Li2Sr5O5 (R3m) by DFT (r2SCAN) → E_f -2.38 eV atom⁻¹
InSiTe3 (No. 148) by rev-vdW-DF2 → E_f -0.19 eV atom⁻¹
beryllium carbonate (BeCO3) (No. 9) by r2SCAN+rVV10 → E_f -2.01 eV atom⁻¹ [lab value: BeCO3 (phase not stated): formation enthalpy -245 kcal/mol (298.15 K)]
sodium metabismuthate (NaBiO3) (No. 227) by DFT (r2SCAN) → E_f -1.21 eV atom⁻¹